Simulation summary

compound & space group & case & method & result \\
\hline
PtNi2Si6 & I4/mmm, tetragonal & - & MACE-MPA-0 (machine-learned potential) & lowest optical phonon at the zone centre (negative if imaginary) 43.85 cm⁻¹ \\
Pt6InSb & P4/mmm & on the lattice of Ni6InSb & r2SCAN & density of states within about 0.2 eV of the Fermi level 0.252 states/eV per atom \\
Ca2MnI6 & P-31m, trigonal & at 2 GPa & CAM-B3LYP & largest spin moment on one atom 4.523 μB \\
rutile-type tantalum dioxide & - & +2.25% [100] uniaxial strain, lateral dimensions fixed & v2-sregTM & density of states within about 0.2 eV of the Fermi level 0.377 states/eV per atom \\